Calculations on the (10-10) surface of MgYAu2 (P63/mmc) (4.0 Å film) with r²SCAN yield a surface energy of 1.40 J/m2.
Calculations on Mg₆Ga₂N (111) (Fm3̄m) (19.8 Å thick film) with PET-OMAD-S (machine-learned potential) yield a surface energy of 0.68 J/m2.
With r2SCAN-L, we obtain for Ru₂ZnAl₃ (101) (P4/mmm) (11.7 Å thick film) (remark: doubtful: it includes the strain energy of another functional's geometry) a surface energy of 2.19 J/m2.
With PET-MAD-S 1.6 (machine-learned potential), we obtain for KAsF₆ (010) (C2/m) (15.4 Å thick film) a surface energy of 0.10 J/m2.